DFT results

At the DFT (LDA) level, the (101) surface of CaFe2Si2 [I4/mmm] (10.8 Å film) shows a density of electronic states g(E) within roughly 0.2 eV on either side of the Fermi level of 0.828 states/eV per atom, a DOS spin polarization near E_F of -24.03 % and a largest local magnetic moment (spin contribution) of 1.776 μ_B.

At the DFT (r2SCAN) level, the (001) surface of Nb6Mo5Al [Immm] (20.3 Å film) shows a density of electronic states g(E) within roughly 0.2 eV on either side of the Fermi level of 0.726 states/eV per atom.

According to DFT (r2SCAN), triclinic La8FeGa2 [P-1, No. 2] has a cell length a of 5.436 Å, a cell parameter along the b axis of 6.783 Å and a c of 9.666 Å.

According to DFT (PBEsol), Zn substituting for Ga in Y2Ir3Ga [P63/mmc] (1 in 6) has a density of electronic states g(E) within roughly 0.4 eV on either side of the Fermi level of 0.681 states/eV per atom.

According to hybrid DFT (HSE06), a neutral Cu antisite on the Ti site (CuTi) in cubic TiFeCuAl [F-43m, No. 216] (32-atom supercell, elemental reference states) (remark: doubtful: it includes the strain energy of another functional's geometry) has a formation enthalpy of -6.26 eV.

At the SCAN+rVV10 level, a neutral native S interstitial (S_{i}) in orthorhombic CuZnCr4S8 [F222, No. 22] (28-atom simulation cell) shows a density of electronic states g(E) within roughly 0.4 eV on either side of the Fermi level of 0.239 states/eV per atom, a DOS spin polarization near E_F of 67.53 %, a net spin magnetic moment per cell of 22.01 μ_B and a largest local magnetic moment (spin contribution) of 2.910 μ_B.

At the r2SCAN+D3(BJ)-ATM level, tetragonal HfGeSe(100) surface [P4/nmm, No. 129] (14.7 Å thick) (remark: doubtful: it includes the strain energy of another functional's geometry) shows a specific surface energy of 1.48 J m-2.

According to PBEsol+U, La substituting for Ti in anatase TiO2 [I41/amd] (1 in 10) has a net spin magnetic moment per cell of 1 μ_B and a largest local magnetic moment (spin contribution) of 0.162 μ_B.

According to DFT (r2SCAN), a Ga dopant on a Zn site (GaZn) in monoclinic Cu2ZnSiSTe3 [Cm, No. 8] (site fraction 1/4) has a cell length a of 8.287 Å, a cell parameter along the b axis of 8.262 Å, a c of 6.999 Å, an average of the 4 shortest interatomic distances from the doping site of 2.694 Å and a relative change in volume per atom of 1.100 %.

At the DFT (r2SCAN) level, monoclinic Cu2ZrTe3 [C2/m, No. 12] shows a smallest interatomic separation of 2.578 Å.

At the hybrid DFT (HSE06) level, a (10-10)-cut slab of Sc3RhAl3Sn2 (with a thickness of about 12 Å, orientation given in the ordered crystal's own axes) shows a computed band-gap energy of 0.00 eV.

According to DFT (PBEsol), tetragonal MgPd2Zn(110) surface [P4/mmm, No. 123] (6.2 Å thick) (remark: doubtful) has a density of electronic states g(E) within roughly 0.2 eV on either side of the Fermi level of 0.398 states/eV per atom.